Computed values

Formula, Case, Theory, Remark, Stable charge state q at EF = EV (amorphous InGa₃Zn₂O₈) [e], q at EF = E_CBM of amorphous InGa₃Zn₂O₈ [e]
interstitial Cu near the interface of amorphous Al2O3 on amorphous InGa3Zn2O8, "1.0 Å into the amorphous InGa3Zn2O8 from interface 2, bonded to 4 O at charge +3, bonded to 2 O at charge +1", HISS, one site in one model; shallow levels aren't counted; includes a wider rearrangement of the stack; the defect moves or rebonds away from this site, 3, 1